Calculated properties

When CaY2O4 (space group Fd-3m) is calculated with PBEsol+SOC, the theoretical E_gap is 4.16 eV.

We ran DFT-HSE06 on Ti5Se4 (space group #87) (under an applied pressure of 5 GPa) and found that its average DOS within approximately ±0.2 eV of the Fermi level is 0.501 states/eV per atom.

We ran AM05 on WV2C (space group #63) (+3% strain along the [100] axis, no transverse cell relaxation) and found that its theoretical E_gap is 0.00 eV.

When Zr2Nb2Ge3 (space group C2/m) is calculated with DFT-PBEsol, the atomic volume is 18.0 Å3/atom.

We ran PBEsol+SOC on MgAg2ZrSe4 (space group I-4) (on the lattice of MgAg2TiSe4) and found that its theoretical minimum vertical band gap is 1.982 eV.

When Nb4AgAlC2 (space group #187) is calculated with DFT-r2SCAN, the power reflection coefficient at 589 nm is 45.13 %, the index of refraction at 589 nm is 2.960, the optical constant k at λ = 589 nm is 2.429, the index of refraction at 193 nm is 2.017 and the optical constant k at λ = 193 nm is 2.136.

We ran HSE06+D3(BJ) on Ti2Se3Te (space group #187) (+1.2% axial strain in the [0001] direction) and found that its theoretical E_gap is 0.00 eV.

We ran DFT-r2SCAN on In7GaP2As6 (space group Pmm2) (+2% biaxial strain in the (001) plane) and found that its atomic volume is 27.5 Å3/atom.